Computed values

Compound, Case, Theory, Remark, "log10 of the probability of reaction per impinging gas molecule at 300 °C, provided the layer does not block it"
NH3* dissociation into NH2* + H* on the Mo(321) surface at an acac coverage of 1.8 nm⁻², "1.67 nm² cell, acac: acetylacetonate", harmonic transition-state theory on rev-vdW-DF2, this method missed its lab check on clean surfaces' barriers; the layer has a lower arrangement that the search missed; any barrier to entering the layer is left out, 0.0
reaction HI* → H* + I* on Ru(0001) precovered with 0.6 cymene per nm², "1.59 nm² cell, cymene: p-cymene", harmonic transition-state theory on optB88-vdW//rev-vdW-DF2, "the same calculation in rev-vdW-DF2 missed its lab check on clean surfaces' barriers; the path may rise further; any barrier to entering the layer is left out; only an estimate, as no saddle converged", 0.0
the reaction (CH3)2NNH2* → CH3N(CH2)NH2* + H* on Rh(111) precovered with 1.9 (MeCp) per nm², 1.57 nm² cell, harmonic transition-state theory on optB88-vdW//rev-vdW-DF2, "the same calculation in rev-vdW-DF2 missed its lab check on clean surfaces' barriers; any barrier to entering the layer is left out; may be too fast, as any rise to the separated fragments isn't counted", -0.1